crystal  system  functional  remark  result
gaseous Hf(OH)  name: hydroxohafnium  PBE0-D3(BJ)//ωB97X-D3(BJ)  not checked against measurements  ionisation energy (vertical) 6.55 eV; IE_ad 6.43 eV
amorphous oxide of In and Zn in the atomic ratio 1:3  Zn atom (bonded to 4 O; 3.49 Å from the defect) at an O vacancy holding one H (charge +1; as H on metal; the missing O was bonded to 1 In and 3 Zn; nearest metals Zn at 1.9 Å, In at 2.1 Å, Zn at 2.3 Å, Zn at 2.8 Å and Zn at 3.2 Å)  r2SCAN meta-GGA  not checked against measurements; a learned potential made the glass; without the cell's charged background, about 0.2 eV higher per unit of positive charge; with the core hole its sign may differ  initial-state ΔBE(Zn 1s) vs. the Zn mean in the defect-free film 0.31 eV; Zn 1s binding energy shift in the initial-state approximation, relative to the same atom without the defect 0.06 eV